Formula, Symmetry, Case, Functional, Remark, Result
HgZn2S2Se(11-20) surface, P3m1, 7.9 Å film, HISS+SOC, -, computed band gap 2.83 eV
Hg10SSeTe8, P1, "substitutional Bi impurity at the Te site (site 7 of 8), 1 in 16", AM05, doubtful: it includes the strain energy of another functional's geometry, substitution energy 1.06 eV
AgTe3I, Pmna, "substitutional Se impurity at the Te site (3-fold site), 1 in 24", PBEsol, -, substitution energy -0.04 eV
In2Ga5P2As5, P1, "substitutional Cd impurity at the In site (next to 4 As), 1 in 4", WC, doubtful: it includes the strain energy of another functional's geometry, substitution energy 0.68 eV
SnGeTe3, P-31m, "nanosheet, 3 layers", HSE06, -, computed band gap 0.00 eV
hafnium zirconium tin sulfide HfZr2SnS8, P3m1, "substitutional Sb impurity at the S site (site 1 of 8), 1 in 24", LDA, "doubtful: the moment doesn't fit the electron count, so bands are partly filled on this k-mesh", computed gap between filled and empty levels 0.000 eV
molybdenum mononitride, P31c, "substitutional Hf impurity at the Mo site (site 1 of 2), 1 in 24", PBEsol, doubtful: a reported test of magnetic order or of stability may not show what is said of it, substitution energy -1.82 eV
chalcopyrite magnesium silicon arsenide, -, "substitutional Te impurity at the Mg site, 1 in 10", HSE06, -, lattice constant a 6.000 Å; lattice constant c 10.53 Å; change in volume per atom 1.117 %